Simulation summary

Li2TaPO6 (R3) by GGA-PBE -> volumetric mass density 5.354 g/cc, mean nearest-neighbour distance 1.823 Å, a 4.967 Å, c-axis lattice parameter 14.01 Å, mean distance between the phosphorus site and the 6 closest atoms 1.744 Å
TaMoTe4 (P2/m) by r2SCAN+rVV10 -> volumetric mass density 8.160 g/cc, mean nearest-neighbour distance 2.753 Å, a 6.276 Å, lattice constant b 3.620 Å, c-axis lattice parameter 7.052 Å, conventional unit cell angle β 90.03 deg
spinel Sc2MgS4, under biaxial strain of -1.5% in the (001) plane by GGA-PBEsol -> volumetric mass density 2.745 g/cc, mean nearest-neighbour distance 2.464 Å, minimum first-shell coordination distance d_min of Mg 2.428 Å, longest Mg–neighbour distance in the first coordination sphere 2.428 Å, strain perpendicular to the (001) plane 1.993 %
B2 CoGa (Pm-3m), -4.5% biaxial strain in the (001) plane by r²SCAN -> volumetric mass density 9.460 g/cc, mean nearest-neighbour distance 2.456 Å, minimum first-shell coordination distance d_min of Co 2.456 Å, longest Co–neighbour distance in the first coordination sphere 2.456 Å, strain perpendicular to the (001) plane 7.657 %
Sc2O3 (#167) by GGA-PBEsol -> volumetric mass density 3.981 g/cc, mean nearest-neighbour distance 2.056 Å, a 5.312 Å, c-axis lattice parameter 14.12 Å, mean distance between the scandium site and the 6 closest atoms 2.119 Å [experimental value: Sc2O3 (body-centred cubic, Ia-3): density 3.864 g/cm³]
Cd3ZnSe4 (R-3m) by r²SCAN -> volumetric mass density 6.808 g/cc, mean nearest-neighbour distance 2.780 Å, a 3.950 Å, c-axis lattice parameter 38.92 Å, mean distance between the zinc site and the 6 closest atoms 2.706 Å
GaAlO3 (#148) by GGA-PBE -> volumetric mass density 5.104 g/cc, mean nearest-neighbour distance 1.899 Å, a 4.932 Å, c-axis lattice parameter 13.41 Å, mean distance between the aluminum site and the 6 closest atoms 1.933 Å
HfCdCu2O4 (#107) by r²SCAN -> volumetric mass density 8.150 g/cc, mean nearest-neighbour distance 2.065 Å, a 5.661 Å, c-axis lattice parameter 6.130 Å, mean distance between the hafnium site and the 4 closest atoms 2.061 Å
Zr3Ge3N8 (#146) by GGA-PBE -> volumetric mass density 5.439 g/cc, mean nearest-neighbour distance 1.906 Å, a 9.614 Å, c-axis lattice parameter 6.908 Å, mean distance between the germanium site and the 4 closest atoms 1.888 Å
B2 PdMn, +1% [001] uniaxial strain by GGA-PBEsol -> volumetric mass density 9.491 g/cc, mean nearest-neighbour distance 2.637 Å, minimum first-shell coordination distance d_min of Pd 2.637 Å, longest Pd–neighbour distance in the first coordination sphere 2.637 Å, average Poisson strain -0.748 %
CuRu (#12) by GGA-PBE -> volumetric mass density 10.48 g/cc, mean nearest-neighbour distance 2.504 Å, a 8.676 Å, lattice constant b 2.677 Å, c-axis lattice parameter 4.560 Å, conventional unit cell angle β 99.89 deg
Ge4S5Se2Te (#8) by GGA-PBEsol -> volumetric mass density 4.867 g/cc, mean nearest-neighbour distance 2.456 Å, a 11.81 Å, lattice constant b 7.106 Å, c-axis lattice parameter 7.172 Å, conventional unit cell angle β 123.4 deg
Al2AsBi (#160) by LDA -> volumetric mass density 5.268 g/cc, mean nearest-neighbour distance 2.522 Å, a 4.215 Å, c-axis lattice parameter 20.76 Å, mean distance between the arsenic site and the 4 closest atoms 2.514 Å
GaMnPt2 (#225) by GGA-PBEsol -> volumetric mass density 14.81 g/cc, mean nearest-neighbour distance 2.656 Å, a 6.134 Å, mean distance between the platinum site and the 8 closest atoms 2.656 Å [experimental value: a = 6.16 Å (L21, 298 K)]
A15 CoV3, under biaxial strain of +1.6% in the (001) plane by GGA-PBEsol -> volumetric mass density 7.050 g/cc, mean nearest-neighbour distance 2.379 Å, minimum first-shell coordination distance d_min of V 2.281 Å, longest V–neighbour distance in the first coordination sphere 2.853 Å, strain perpendicular to the (001) plane -0.880 %
SnVS2Se2 (#156) by rev-vdW-DF2 -> volumetric mass density 4.976 g/cc, mean nearest-neighbour distance 2.530 Å, a 3.575 Å, c-axis lattice parameter 11.81 Å, mean distance between the vanadium site and the 6 closest atoms 2.486 Å
ZrHfPb2O6 (#123) by GGA-PBE -> volumetric mass density 8.933 g/cc, mean nearest-neighbour distance 2.252 Å, a 4.169 Å, c-axis lattice parameter 8.342 Å, mean distance between the zirconium site and the 6 closest atoms 2.090 Å
WZrSi4 (#22) by GGA-PBEsol -> volumetric mass density 7.291 g/cc, mean nearest-neighbour distance 2.551 Å, a 4.812 Å, lattice constant b 8.461 Å, c-axis lattice parameter 8.668 Å, mean distance between the zirconium site and the 14 closest atoms 2.878 Å
MnCrTi2O6 (R3) by GGA-PBEsol (remark: not the ground state) -> volumetric mass density 4.922 g/cc, mean nearest-neighbour distance 1.945 Å, a 5.044 Å, c-axis lattice parameter 13.72 Å, mean distance between the chromium site and the 6 closest atoms 1.992 Å
Ag2Sb2O3Se3 (#146), P = 4 GPa by GGA-PBE -> volumetric mass density 6.344 g/cc, mean nearest-neighbour distance 2.348 Å, mean distance between the antimony site and the 3 closest atoms 2.016 Å
PtCoRuTa (#99) by GGA-PBE -> volumetric mass density 15.27 g/cc, mean nearest-neighbour distance 2.623 Å, a 3.225 Å, c-axis lattice parameter 5.603 Å, mean distance between the platinum site and the 14 closest atoms 2.852 Å
ordered Hg0.5Zn0.5S (#160) by GGA-PBEsol -> volumetric mass density 6.170 g/cc, mean nearest-neighbour distance 2.376 Å, a 3.956 Å, c-axis lattice parameter 19.66 Å, mean distance between the sulfur site and the 4 closest atoms 2.440 Å
Sn2CSi5 (#35) by r²SCAN -> volumetric mass density 3.972 g/cc, mean nearest-neighbour distance 2.214 Å, a 7.617 Å, lattice constant b 7.762 Å, c-axis lattice parameter 5.514 Å, mean distance between the carbon site and the 4 closest atoms 2.151 Å
CSi2N4 (#11) by GGA-PBEsol -> volumetric mass density 3.273 g/cc, mean nearest-neighbour distance 1.576 Å, a 7.194 Å, lattice constant b 2.757 Å, c-axis lattice parameter 7.288 Å, conventional unit cell angle β 119.3 deg
InGaAs2 (P3m1) by GGA-PBE -> volumetric mass density 5.200 g/cc, mean nearest-neighbour distance 2.543 Å, a 4.211 Å, c-axis lattice parameter 6.955 Å, mean distance between the arsenic site and the 4 closest atoms 2.590 Å
NiFe2 (#227) by GGA-PBE -> volumetric mass density 8.053 g/cc, mean nearest-neighbour distance 2.449 Å, a 6.550 Å, shortest Ni–X distance (X any atom) 2.716 Å
RuCs2Cl6 (#225) by GGA-PBEsol -> volumetric mass density 3.740 g/cc, mean nearest-neighbour distance 2.602 Å, a 10.10 Å, mean distance between the ruthenium site and the 6 closest atoms 2.323 Å
AlScLa2Se6 (#123) by r²SCAN -> volumetric mass density 5.426 g/cc, mean nearest-neighbour distance 2.672 Å, a 5.039 Å, c-axis lattice parameter 9.925 Å, avg. 1NN shell distance (Se site) 2.492 Å
GeTe (#186) by GGA-PBEsol -> volumetric mass density 5.067 g/cc, mean nearest-neighbour distance 2.798 Å, a 5.012 Å, c-axis lattice parameter 6.033 Å, shortest Ge–X distance (X any atom) 2.798 Å [experimental value: GeTe (R3m): density 6.14 g/cm³]
KCoO4 (I41/a) by GGA-PBE -> volumetric mass density 2.659 g/cc, mean nearest-neighbour distance 1.847 Å, a 5.414 Å, c-axis lattice parameter 13.81 Å, mean distance between the cobalt site and the 4 closest atoms 1.637 Å
HfSiO4 (#113) by GGA-PBE -> volumetric mass density 7.284 g/cc, mean nearest-neighbour distance 1.847 Å, a 4.535 Å, c-axis lattice parameter 5.997 Å, mean distance between the silicon site and the 6 closest atoms 1.842 Å [experimental value: HfSiO4 (hafnon (zircon type), I41/amd): density 6.97 g/cm³]
Co3S4 (Fd-3m), -0.75% uniaxial strain along [001] by GGA-PBEsol -> volumetric mass density 5.305 g/cc, mean nearest-neighbour distance 2.127 Å, minimum first-shell coordination distance d_min of Co 2.089 Å, longest Co–neighbour distance in the first coordination sphere 2.225 Å, average Poisson strain 0.255 % [experimental value: unstrained Co3S4 (linnaeite, Fd-3m): density 4.8 g/cm³]